Computed values

| formula | space group | case | theory | remark | electron affinity χ [eV] |
|---|---|---|---|---|---|
| ZnAs2 | P43212 | (001) surface, 4.8 Å film | PBEsol+U | - | 3.59 |
| YbF3 | - | (010) film, about 10 Å thick, with Br for the outermost F | DFT-r2SCAN | doubtful: the result may owe much to the strain of another method's geometry; 4f levels left out | 5.44 |
| HgSbP | P3m1 | (11-20) surface, 9.6 Å film | optB86b-vdW | - | 4.31 |
| chalcopyrite silver indium selenide | No. 122 | (110) slab, 6.4-Å-thick slab | DFT-r2SCAN | - | 4.16 |
| CsRbY2Se4 | P-6m2 | (11-20) surface, 4.2 Å film | N12-SX | - | 1.85 |
| InAl3As4 | No. 156 | (11-20) slab, 6.1-Å-thick slab | DFT-HSE06 | - | 4.19 |
| CaLaCuTe3 | No. 11 | (010) slab, 8.6-Å-thick slab | DFT-r2SCAN | - | 3.18 |
| RbInPo | No. 63 | (110) slab, 8.9-Å-thick slab | DFT-PBEsol | - | 3.59 |
| SnInSbTe4 | No. 160 | two-dimensional crystal, 1L | HSEsol | doubtful | 4.91 |
| AgIn2AsSe2 | No. 119 | (100) slab, 4.3-Å-thick slab | DFT-r2SCAN | - | 4.19 |
| copper(III) fluoride (CuF3) | - | v_F^{0} in a sheet, periodic cell with 32 atoms | DFT-r2SCAN | doubtful | 8.73 |
| Ga6P5Sb | No. 8 | (010) slab, 17.6-Å-thick slab | HISS | - | 4.12 |
| rubidium silanide (RbSiH3) | No. 11 | (001) slab, 13.2-Å-thick slab | DFT (LDA) | - | 2.47 |
| Hf2SSe3 | No. 11 | two-dimensional crystal, 2-layer stack | HSE06+D3(BJ) | - | 4.85 |
| In2VO5 | No. 63 | (001) slab, 10.3-Å-thick slab | DFT-r2SCAN | - | 4.51 |
| MgCdZn2O4 | No. 119 | (100) slab, 8.8-Å-thick slab | r²SCAN+D3(BJ) | - | 3.54 |
| CdZn2O3 | I-4m2 | (100) surface, 9.9 Å film | DFT-HSE06 | - | 4.42 |
| LuBiO2 | No. 166 | (11-20) slab, 6.8-Å-thick slab | DFT-HSE06 | doubtful | 2.45 |
| MgPb3SnS5 | No. 160 | (11-20) slab, 6.1-Å-thick slab | BLYP | - | 3.53 |
| Sr2SnS3 | No. 15 | (001) slab, 15.9-Å-thick slab | SG4 | - | 1.58 |
| Ga4BAs3Sb2 | No. 160 | (11-20) slab, 4.0-Å-thick slab | DFT-HSE06 | - | 3.56 |
| BaFeTeO6 | No. 149 | (11-20) slab, 10.2-Å-thick slab | DFT-PBEsol | - | 5.98 |
| La2NiTiO6 | P21/c | (010) surface, 8.3 Å film | r²SCAN+rVV10 | - | 3.60 |
| BiAlO3 | - | (001)-oriented film, approximately 10 Å thick, indexed in the ordered unit cell, with La on the outermost Bi sites | DFT (LDA) | - | 2.79 |